First-principles data

Task: estimate the r2SCAN result for the 155Gd Mössbauer spectrum of GdNiBC (space group P4/nmm, No. 129).
Answer: Gd isomer shift relative to the SmPd₃ source 0.44 mm/s, Gd quadrupole coupling constant 3.76 mm/s, gadolinium electric field gradient (Vzz) 8.55 ×10²¹ V/m² and asymmetry parameter of the electric field gradient at Gd 0.00

Q: What does r²SCAN+rVV10 give for the 155Gd Mössbauer spectrum of GdThAs₂ (space group R3̄m, No. 166)?
A: The Gd isomer shift relative to the SmPd₃ source is 0.58 mm/s, the Gd quadrupole coupling constant is -0.34 mm/s, the gadolinium electric field gradient (Vzz) is -0.76 ×10²¹ V/m² and the asymmetry parameter of the electric field gradient at Gd is 0.13.

Task: estimate the r²SCAN+rVV10 result for the 155Gd Mössbauer spectrum of CsGdHgSe₃ (space group Cmcm, No. 63).
Answer: Gd isomer shift relative to the SmPd₃ source 0.55 mm/s, Gd quadrupole coupling constant 3.18 mm/s, gadolinium electric field gradient (Vzz) 7.23 ×10²¹ V/m² and asymmetry parameter of the electric field gradient at Gd 0.17

Q: What does r2SCAN give for the 155Gd Mössbauer spectrum of Fr₂RbGdF₆ (space group Fm3̄m, No. 225)?
A: The Gd isomer shift relative to the SmPd₃ source is 0.53 mm/s and the Gd quadrupole coupling constant is 0.00 mm/s.

Q: What does r2SCAN give for the 155Gd Mössbauer spectrum of GdCuIn (space group P6̄2m, No. 189)?
A: The Gd isomer shift relative to the SmPd₃ source is 0.40 mm/s, the Gd quadrupole coupling constant is 1.65 mm/s, the gadolinium electric field gradient (Vzz) is 3.74 ×10²¹ V/m² and the asymmetry parameter of the electric field gradient at Gd is 0.41.

Task: estimate the r2SCAN result for the 155Gd Mössbauer spectrum of GdScS₃ (space group Pnma, No. 62).
Answer: Gd isomer shift relative to the SmPd₃ source 0.57 mm/s, Gd quadrupole coupling constant -6.06 mm/s, gadolinium electric field gradient (Vzz) -13.8 ×10²¹ V/m² and asymmetry parameter of the electric field gradient at Gd 0.57

Q: What does r2SCAN give for the 155Gd Mössbauer spectrum of La₇GdO₁₂ (space group I2₁2₁2₁, No. 24)?
A: The Gd isomer shift relative to the SmPd₃ source is 0.52 mm/s, the Gd quadrupole coupling constant is -4.01 mm/s, the gadolinium electric field gradient (Vzz) is -9.10 ×10²¹ V/m² and the asymmetry parameter of the electric field gradient at Gd is 0.12.

Task: estimate the r2SCAN result for the 155Gd Mössbauer spectrum of GdMgB₅O₁₀ (space group P2₁/c, No. 14).
Answer: Gd isomer shift relative to the SmPd₃ source 0.62 mm/s, Gd quadrupole coupling constant -9.46 mm/s, gadolinium electric field gradient (Vzz) -21.5 ×10²¹ V/m² and asymmetry parameter of the electric field gradient at Gd 0.43

Q: What does r2SCAN give for the 155Gd Mössbauer spectrum of NaGdP₂S₆ (space group P1̄, No. 2)?
A: The Gd isomer shift relative to the SmPd₃ source is 0.60 mm/s, the Gd quadrupole coupling constant is -3.20 mm/s, the gadolinium electric field gradient (Vzz) is -7.27 ×10²¹ V/m² and the asymmetry parameter of the electric field gradient at Gd is 0.88.

Q: What does r²SCAN+rVV10 give for the 155Gd Mössbauer spectrum of LiGdTe₂ (space group R3̄m, No. 166)?
A: The Gd isomer shift relative to the SmPd₃ source is 0.53 mm/s, the Gd quadrupole coupling constant is -0.17 mm/s, the gadolinium electric field gradient (Vzz) is -0.38 ×10²¹ V/m² and the asymmetry parameter of the electric field gradient at Gd is 0.17.

Q: What does r²SCAN+rVV10 give for the 155Gd Mössbauer spectrum of Na2AgGdBr6 (space group C2)?
A: The Gd isomer shift relative to the SmPd₃ source is 0.52 mm/s, the Gd quadrupole coupling constant is -0.32 mm/s, the gadolinium electric field gradient (Vzz) is -0.72 ×10²¹ V/m² and the asymmetry parameter of the electric field gradient at Gd is 0.34.

Task: estimate the r2SCAN result for the 155Gd Mössbauer spectrum of Rb₃Gd(PO₄)₂ (space group P3̄m1, No. 164).
Answer: Gd isomer shift relative to the SmPd₃ source 0.56 mm/s, Gd quadrupole coupling constant 2.04 mm/s, gadolinium electric field gradient (Vzz) 4.64 ×10²¹ V/m² and asymmetry parameter of the electric field gradient at Gd 0.00

Task: estimate the r2SCAN result for the 155Gd Mössbauer spectrum of GdAuSn (space group P63mc).
Answer: Gd isomer shift relative to the SmPd₃ source 0.52 mm/s, Gd quadrupole coupling constant 0.08 mm/s, gadolinium electric field gradient (Vzz) 0.171 ×10²¹ V/m² and asymmetry parameter of the electric field gradient at Gd 0.18

Q: What does r2SCAN give for the 155Gd Mössbauer spectrum of scheelite-type GdVO₄?
A: The Gd isomer shift relative to the SmPd₃ source is 0.57 mm/s, the Gd quadrupole coupling constant is -3.43 mm/s, the gadolinium electric field gradient (Vzz) is -7.80 ×10²¹ V/m² and the asymmetry parameter of the electric field gradient at Gd is 0.00.

Task: estimate the r2SCAN result for the 155Gd Mössbauer spectrum of GdAl₂Si₂ (space group P3̄m1, No. 164).
Answer: Gd isomer shift relative to the SmPd₃ source 0.57 mm/s, Gd quadrupole coupling constant -0.57 mm/s, gadolinium electric field gradient (Vzz) -1.30 ×10²¹ V/m² and asymmetry parameter of the electric field gradient at Gd 0.00

Q: What does r2SCAN give for the 155Gd Mössbauer spectrum of GdCmV2O8 (space group I-4m2)?
A: The Gd isomer shift relative to the SmPd₃ source is 0.61 mm/s, the Gd quadrupole coupling constant is 2.01 mm/s, the gadolinium electric field gradient (Vzz) is 4.57 ×10²¹ V/m² and the asymmetry parameter of the electric field gradient at Gd is 0.00.

Task: estimate the r²SCAN+rVV10 result for the 155Gd Mössbauer spectrum of Rb₂GdYSe₄ (space group P3̄m1, No. 164).
Answer: Gd isomer shift relative to the SmPd₃ source 0.52 mm/s, Gd quadrupole coupling constant 1.18 mm/s, gadolinium electric field gradient (Vzz) 2.67 ×10²¹ V/m² and asymmetry parameter of the electric field gradient at Gd 0.02

Q: What does r²SCAN+rVV10 give for the 155Gd Mössbauer spectrum of GdBi₃O₄Br₄ (space group P4mm, No. 99)?
A: The Gd isomer shift relative to the SmPd₃ source is 0.51 mm/s, the Gd quadrupole coupling constant is 6.16 mm/s, the gadolinium electric field gradient (Vzz) is 14.0 ×10²¹ V/m² and the asymmetry parameter of the electric field gradient at Gd is 0.00.

Q: What does r2SCAN give for the 155Gd Mössbauer spectrum of Gd₃Au₇Sn₃ (space group P6₃/m, No. 176)?
A: The Gd isomer shift relative to the SmPd₃ source is 0.53 mm/s, the Gd quadrupole coupling constant is -4.53 mm/s, the gadolinium electric field gradient (Vzz) is -10.3 ×10²¹ V/m² and the asymmetry parameter of the electric field gradient at Gd is 0.31.

Task: estimate the r2SCAN result for the 155Gd Mössbauer spectrum of Gd2Mn3Sb4S12 (space group P-1).
Answer: Gd isomer shift relative to the SmPd₃ source 0.60 mm/s, Gd quadrupole coupling constant -2.48 mm/s, gadolinium electric field gradient (Vzz) -5.64 ×10²¹ V/m² and asymmetry parameter of the electric field gradient at Gd 0.57

Q: What does r2SCAN give for the 155Gd Mössbauer spectrum of GdNi2Hg (space group Pmma)?
A: The Gd isomer shift relative to the SmPd₃ source is 0.28 mm/s, the Gd quadrupole coupling constant is 2.12 mm/s, the gadolinium electric field gradient (Vzz) is 4.81 ×10²¹ V/m² and the asymmetry parameter of the electric field gradient at Gd is 0.29.

Task: estimate the r²SCAN+rVV10 result for the 155Gd Mössbauer spectrum of RbGd₂CuSe₄ (space group Cmcm, No. 63).
Answer: Gd isomer shift relative to the SmPd₃ source 0.56 mm/s, Gd quadrupole coupling constant 0.76 mm/s, gadolinium electric field gradient (Vzz) 1.74 ×10²¹ V/m² and asymmetry parameter of the electric field gradient at Gd 0.11

Q: What does r2SCAN give for the 155Gd Mössbauer spectrum of GdB₆ (space group Pm3̄m, No. 221)?
A: The Gd isomer shift relative to the SmPd₃ source is 0.93 mm/s and the Gd quadrupole coupling constant is 0.10 mm/s.

Task: estimate the r2SCAN result for the 155Gd Mössbauer spectrum of GdAg₂Si₂ (space group I4/mmm, No. 139).
Answer: Gd isomer shift relative to the SmPd₃ source 0.67 mm/s, Gd quadrupole coupling constant 2.12 mm/s, gadolinium electric field gradient (Vzz) 4.81 ×10²¹ V/m² and asymmetry parameter of the electric field gradient at Gd 0.01